First-principles data

NV⁻ in 3C-SiC at (−0.8, −0.8, 0)% strain; VASP (PBE); D: 1784 MHz; ZFS parameter E: 2.30 MHz; ¹³C isotropic hyperfine constant a at the C1 site: 44.5 MHz; carbon-13 dipolar hyperfine constant b at the C1 site: 22.0 MHz
NV⁻ center in diamond with Si at the cap site; our DFT code (PBE, 216 sites); D: 2148 MHz; ZFS parameter E: 245 MHz; ¹³C isotropic hyperfine constant a at the C1 site: 120 MHz; carbon-13 dipolar hyperfine constant b at the C1 site: 29.6 MHz